non-crystalline hafnium silicon oxide (Si/(Hf+Si) = 0.39) by r2SCAN+rVV10 (remark: a learned potential made the glass) => density 6.662 g/cm3, Young's modulus (Y) 116 GPa, average cation coordination number 5.38, average nearest-neighbor bond length 1.963 Å, energy of formation -3.40 eV atom⁻¹
non-crystalline Sn-In-Ga-O (cation ratio Sn:In:Ga = 47:40:13) by r2SCAN with HSE06's shift (remark: a learned potential made the glass) => optical constant n at 633 nm 2.081
non-crystalline AlSiO$_x$ (Al:Si = 58:42) by r2SCAN (remark: a learned potential made the glass) => dielectric constant κ (static) 6.48
amorphous Si55H37N8 at 1.890 g/cm³ by r2SCAN with HSE06's shift (remark: a learned potential made the glass; this method failed a lab check: refractive index) => optical constant n at 633 nm 3.008
non-crystalline Ge–Te–Se (26 at.% Ge, 31 at.% Te and 43 at.% Se) by r2SCAN with HSE06's shift (remark: a learned potential made the glass; this method failed a lab check: Tauc gap, between like materials) => calculated E$_g$ (Tauc) 1.15 eV
non-crystalline Ge–Se–S (8 at.% Ge, 36 at.% Se and 56 at.% S) by r2SCAN with HSE06's shift (remark: a learned potential made the glass) => optical constant n at 1550 nm 2.235
non-crystalline Si-Al-O-N (cation ratio Si:Al = 63:37, N/(N+O) = 0.48) by r2SCAN with HSE06's shift (remark: a learned potential made the glass) => calculated E$_g$ (Tauc) 5.19 eV, optical constant n at 633 nm 1.816
non-crystalline SnZnHfO$_x$ (Sn:Zn:Hf = 61:20:19) by r2SCAN+rVV10 (remark: a learned potential made the glass) => density 7.056 g/cm3, Young's modulus (Y) 131 GPa, average cation coordination number 5.75, average nearest-neighbor bond length 2.069 Å, energy of formation -2.11 eV atom⁻¹
non-crystalline TiBiPbTeO$_x$ (Ti:Bi:Pb:Te = 29:21:19:31) by r2SCAN with HSE06's shift (remark: a learned potential made the glass) => calculated E$_g$ (Tauc) 3.50 eV, optical constant n at 633 nm 2.314
non-crystalline InZnSnZrO$_x$ (In:Zn:Sn:Zr = 47:26:17:10) by r2SCAN+rVV10 (remark: a learned potential made the glass) => density 6.446 g/cm3, Young's modulus (Y) 109 GPa, average cation coordination number 5.45, average nearest-neighbor bond length 2.107 Å, energy of formation -1.95 eV atom⁻¹
non-crystalline InSnGaZnO$_x$ (In:Sn:Ga:Zn = 60:21:11:8) by r2SCAN with HSE06's shift (remark: a learned potential made the glass) => optical constant n at 633 nm 2.115
non-crystalline Si-Ba-O-N (cation ratio Si:Ba = 61:39, N/(N+O) = 0.36) by r2SCAN (remark: a learned potential made the glass) => dielectric constant κ (static) 11.0